Task: estimate the r2SCAN+U+rVV10 result for MnMoCl6 (P1).
Answer: energy of formation -1.28 eV per atom

Q: What does DFT (r2SCAN) give for LiBeNbO3 (P3m1) (no spin)?
A: The energy of formation is -2.63 eV per atom.

Q: What does DFT (PBE) give for Au3Tm (Pmmn)?
A: The energy of formation is -0.74 eV per atom.

Q: What does r2SCAN+U give for molybdenum(VI) oxide-II (P21/m)?
A: The energy of formation is -1.87 eV per atom.
In experiments on MoO3 (Pnma), the formation enthalpy is -753.6 kJ/mol.

Q: What does r2SCAN+rVV10 give for Bi2ClO4Y (P4/mmm)?
A: The energy of formation is -2.31 eV per atom.

Task: estimate the DFT (r2SCAN) result for GaMn2Ni2 (I4mm).
Answer: energy of formation -0.27 eV per atom

Task: estimate the DFT (r2SCAN) result for CrMnS2 (Pnnm).
Answer: energy of formation -0.96 eV per atom

Q: What does DFT (r2SCAN) give for Pd2ZrGa (Fm-3m)?
A: The energy of formation is -0.74 eV per atom.